First-principles data

| Formula | System | Theory | Remark | Result |
|---|---|---|---|---|
| decomposition of surface-bound CH$_3$CH$_2$I to surface-bound CH$_3$CHI and H on Ir(111) with 7.8 coadsorbed CO per nm² | cell cross-section 1.03 nm^2 | harmonic transition-state theory on optB88-vdW//rev-vdW-DF2 | the same calculation in rev-vdW-DF2 missed its lab check on clean surfaces' barriers; the layer rearranges into a higher form than its reference, and a lower one may exist; the barrier may be too high, as the path starts above the reactants' lowest state | log₁₀ of the forward rate constant k$_f$ (s⁻¹) at 200 °C -4.1; log₁₀ of the forward rate constant k$_f$ (s⁻¹) at 300 °C -1.2; log₁₀ of the forward rate constant k$_f$ (s⁻¹) at 400 °C 0.8 |
| reaction MoO2(acac)2* → MoO2(acac)* + acac* on Mo(110) precovered with 4.6 H per nm² | 1.75 nm² cell, acac: acetylacetonate | harmonic transition-state theory on rev-vdW-DF2 | this method missed its lab check on clean surfaces' barriers; an adsorbed state may be short-lived; the barrier may be too high, as the path starts above the reactants' lowest state; only an estimate, as no saddle converged; may be too fast, as any rise to the separated fragments isn't counted; further bonds break past the saddle | log₁₀ of the forward rate constant k$_f$ (s⁻¹) at 200 °C 2.0; log₁₀ of the forward rate constant k$_f$ (s⁻¹) at 300 °C 4.0; log₁₀ of the forward rate constant k$_f$ (s⁻¹) at 400 °C 5.3 |
| formation of RhO* and chd* from RhO(chd)* on the Rh(100) facet | chd: 1,3-cyclohexadiene | harmonic transition-state theory on optB88-vdW//rev-vdW-DF2 | the same calculation in rev-vdW-DF2 missed its lab check on barriers | log₁₀ of the forward rate constant k$_f$ (s⁻¹) at 200 °C 7.7; log₁₀ of the forward rate constant k$_f$ (s⁻¹) at 300 °C 8.5; log₁₀ of the forward rate constant k$_f$ (s⁻¹) at 400 °C 9.1; log10 of the site-normalized backward rate constant in s⁻¹ at unit coverages, 300 °C 8.3 |
| step HCOOH* → CHOH* + O* on p-cymene-precovered Ru(0001) (0.6 p-cymene/nm²) | 1.59 nm² cell, cymene: p-cymene | harmonic transition-state theory on RPBE//rev-vdW-DF2 | - | log₁₀ of the forward rate constant k$_f$ (s⁻¹) at 200 °C 4.0; log₁₀ of the forward rate constant k$_f$ (s⁻¹) at 300 °C 5.4; log₁₀ of the forward rate constant k$_f$ (s⁻¹) at 400 °C 6.4 |